First-principles data

## tetragonal iron rhodium selenide (FeRhSe₂) (space group P4̄m2, no. 115)
rVV10 results
cell length a: 3.864 Å
lattice parameter c: 5.376 Å

## V5MnFe4 (space group P4/mmm)
r²SCAN results
remark: doubtful
ΔHf: -0.10 eV atom⁻¹

## trigonal iron telluride (Fe₂Te) (space group P3̄m1, no. 164), isolated sheet, 1L
rVV10 results
remark: doubtful
MAE per atom (> 0 for easy axis): 0.132 meV atom⁻¹
areal magnetocrystalline anisotropy energy density of the film (easy axis positive): 0.909 mJ/m²

## monoclinic tantalum tin platinum sulfide (TaSnPtS₆) (space group Cm, no. 8), isolated sheet, 1L
HSEsol results
calculated energy band gap: 0.00 eV

## monoclinic lanthanum thorium platinum silicide (LaThPt₄Si₄) (space group C2/m, no. 12), Al_Si (site 2 of 2), 1 of 12 replaced
HSE06 results
remark: doubtful: it includes the strain energy of another functional's geometry
energy of substitution: -0.21 eV

## tetragonal cesium potassium vanadium nitride (CsK₃V₄N₈) (space group P4̄m2, no. 115)
HSE06 results
calculated energy band gap: 1.28 eV

## orthorhombic calcium magnesium oxide (Ca₂MgO₃) (space group Immm, no. 71), (001) facet, film thickness 4.9 Å
evGW0@r2SCAN results
remark: doubtful
calculated energy band gap: 3.70 eV

## (110) cubic Mg-Pr compound Mg₃Pr surface (space group Fm3̄m, no. 225), film thickness 5.2 Å
MACE-MPA-0 (machine-learned potential) results
surface energy γ: 0.70 J/m^2

## tetragonal Mg-Al-Sn compound Mg₄AlSn (space group P4/mmm, no. 123), neutral Hᵢ, 24-atom supercell
mTASK results
average DOS within approximately ±0.4 eV of the Fermi level: 0.262 states/eV per atom

## Ba5SrMg4 (space group P4/mmm), Sn substituting for Mg (site 1 of 2), 1 in 16
HSE06 results
remark: doubtful
energy of substitution: -1.29 eV

## trigonal SrAl₂Ge₂O₈ (space group P3̄, no. 147)
rigid-ion Morse (force field) results
frequency of the lowest Γ-point optical mode (negative values denote imaginary frequencies): 96.25 1/cm

## monoclinic gallium niobium oxide (GaNbO₄) (space group P2/c, no. 13)
LDA results
remark: doubtful: it includes the strain energy of another functional's geometry
ΔHf: -2.71 eV atom⁻¹

## rhombohedral manganese chromium iron silicide (Mn₃Cr₅Fe₃Si₅) (space group R3m, no. 160)
r²SCAN results
remark: doubtful
ΔHf: -0.20 eV atom⁻¹

## (010) orthorhombic YGe₂NbO₆ surface (space group Amm2, no. 38), film thickness 6.2 Å
GGA-PBEsol results
E_vac − E_VBM: 6.25 eV

## ScOBr, Ti_Sc in a sheet, 1 of 8 replaced
HSE06 results
E_vac − E_VBM: 6.56 eV

## arsenopyrite-type RhP₂
GGA-PBEsol results
50th-percentile optical transition energy: 3.197 eV